Calculated properties

* baddeleyite-type hafnia, N_{O}-N_{O} pair, charge -1, spin 1/2, on the O site with 4 Hf at a mean 2.20 Å and the O site with 4 Hf at a mean 2.20 Å, about Ci symmetry, nucleus: Hf with 5 O at 2.05 to 2.26 Å and 2 N at 2.11 to 2.25 Å, 2.11 Å from the atom with the most spin, mean of 2 alike: PBEsol on HSE06 geometries (remark: this charge is never the stable one; the isotropic part lacks core polarization) isotropic hyperfine coupling constant of ¹⁷⁷Hf -15.9 MHz, ¹⁷⁷Hf anisotropic hyperfine parameter b (A∥ = a + 2b) 2.82 MHz